Computed values

Task: estimate the BEEF-vdW result for a neutral Sr interstitial in Ga6Sr [P4/mmm, No. 123] (28-atom simulation cell).
Answer: DOS within ~0.4 eV of E_F 0.288 states/eV per atom

Task: estimate the r²SCAN result for Ag2SiS3 [Cmc21, No. 36].
Answer: electron effective mass m* 0.24 mₑ

Task: estimate the optB88-vdW result for Mg substituting for Ca in SrCaNb2O6 [I-42m] (1 in 4).
Answer: DOS within ~0.4 eV of E_F 0.310 states/eV per atom

Task: estimate the HSE result for a Cl-on-O substitution in MnSr2Ge2OS6 [P-421m, No. 113] (substitution level 1/4) (remark: not the ground state).
Answer: substitution energy 3.81 eV